Q: What does r2SCAN give for AuCoF$_{6}$ (P$\bar{1}$, triclinic)?
A: The hole conductivity effective mass (directional harmonic mean) is 2.824 m₀ and the maximum spin magnetic moment on a single atom is 3.031 μ_B.